DFT results

indium monoarsenide, substitutional La impurity at the In site, uncharged / PBEsol (remark: from a small supercell, whose images affect the defect strongly) / La-As bond length (4 nearest As atoms): 2.86 Å